Computed values

## La4GeSi3 (Pmm2), +0.75% biaxial strain in the (001) plane
DFT-r2SCAN results
largest La–ligand distance in the first coordination shell: 3.340 Å
lattice strain Δd/d0 of the (001) planes: -0.429 %

## monoclinic Ba₂LaTaO₆ (C2/m), +1% uniaxial strain along [100]
DFT-r2SCAN results
largest La–ligand distance in the first coordination shell: 2.403 Å
average Poisson strain: -0.291 %